First-principles data

α-cristobalite SiO2(101) surface with 4.9 single silanol groups per nm², C atom (in C4H12NO3Si; bonded to 3 H and C; C-C 1.52 Å) of the adsorbed product of the step O-SiH2(NEt2)* + O3 → O-SiH2(NEtCHMe-OOOH)* (earlier: SiH2(NEt2)2 binds at O-H and loses NEt2 as HNEt2), adsorbed at a surface density of 0.61 × 10¹⁴ per cm² by HSE06 ΔSCF on r2SCAN+rVV10 geometries (remark: its lab check passed, but had no case like this; the product may have lower forms) => C 1s binding energy (referenced to the vacuum level of the adsorbate-free surface, calibrated to one measured line) 290.09 eV